DFT results

r2SCAN meta-GGA gives a neutral O vacancy defect in KSr7Ir4Ta4O24 (R3) a change of the net moment by a vacancy of 1.1 μB.